First-principles data

| formula | symmetry | functional | ρ_calc [g/cc] | energy relative to the most stable decomposition products [meV/atom] | cohesive energy per atom [eV atom⁻¹] | DOS at the Fermi level [per eV per atom] |
|---|---|---|---|---|---|---|
| CaRhGe₃ | I4mm, no. 107 | DFT-r2SCAN | 6.21 | 37 | 4.40 | 0.33 |